Calculated properties

In4AlAs5 (Cm) / HSE06 / average distance from the As site to its first coordination shell: 2.591 Å
BaAu2As2 (P21/m) / r2SCAN / average distance from the As site to its first coordination shell: 2.690 Å
AlAs₃In₂ (No. 8) / PBEsol / average distance from the As site to its first coordination shell: 2.573 Å
AsBa₂BiO₂Te₃ (No. 8) / r2SCAN / average distance from the As site to its first coordination shell: 1.758 Å
As₇PS₁₂ (No. 6) / HSE06+D3 / average distance from the As site to its first coordination shell: 2.482 Å
C₅H₅ClIAs (No. 11) / r2SCAN+D3(BJ) / average distance from the As site to its first coordination shell: 1.846 Å